DFT results

Calculations on B at the Si position in GeSi3 (P-4m2, #115) (an ordered alloy, on the 1c site with 4 Si neighbours at a mean 2.36 Å) with HSE06 yield a nearest-neighbor B-Si distance (charge state -1) of 2.08 angstrom and a B dopant offset from the lattice site at q = -1 of 0.00 angstrom.
With HSE06, we obtain for B on Ge's site in zinc-blende GeSi (F-43m) a nearest-neighbor B-Si distance (charge state -1) of 2.10 angstrom and a B dopant offset from the lattice site at q = -1 of 0.03 angstrom.
Calculations on B at the N position in α-Si3N4 (P31c, #159) (on the 2a site with 3 Si neighbours at a mean 1.73 Å) with DD-RSH-CAM yield a nearest-neighbor B-Si distance (charge state -1) of 1.85 angstrom, a B dopant offset from the lattice site at q = -1 of 0.04 angstrom, a nearest-neighbor B-Si distance (charge state -2) of 1.79 angstrom and a B dopant offset from the lattice site at q = -2 of 0.04 angstrom.
Calculations on B at the N position in sinoite (Si2ON2) with HSE06 yield a nearest-neighbor B-Si distance (charge state -1) of 1.84 angstrom, a B dopant offset from the lattice site at q = -1 of 0.38 angstrom, a nearest-neighbor B-Si distance (charge state -2) of 1.81 angstrom and a B dopant offset from the lattice site at q = -2 of 0.57 angstrom.
Calculations on B at the O position in hafnon (HfSiO4) with r²SCAN yield a nearest-neighbor B-Si distance (charge state -2) of 1.81 angstrom, a B dopant offset from the lattice site at q = -2 of 0.36 angstrom, a nearest-neighbor B-Si distance (charge state -3) of 1.79 angstrom and a B dopant offset from the lattice site at q = -3 of 0.32 angstrom.
Calculations on a B interstitial defect in B20 RuSi with HSE06 (remark: this charge state isn't settled) yield a nearest-neighbor B-Si distance (charge state +3) of 2.04 angstrom and a nearest-neighbor B-Si distance (charge state +2) of 2.04 angstrom.
With r²SCAN, we obtain for interstitial B in diamond cubic Si (Fd-3m) (remark: the guest may have taken a host atom's site) a nearest-neighbor B-Si distance (charge state +1) of 2.05 angstrom.